First-principles data

[r²SCAN] Cu3Be5Fe2O5 [P3m1] (remark: the magnetic order is undecided): largest atomic moment = 3.07 μB, magnetisation = 0.54 T, size of the spin polarisation at Fermi level = 51 %, lead of parallel spins over the best other order = 0.0 meV per magnetic atom
[r²SCAN] trigonal Zr2HfLi6N6 [#162], neutral N vacancy, N-rich conditions: formation energy = 4.55 eV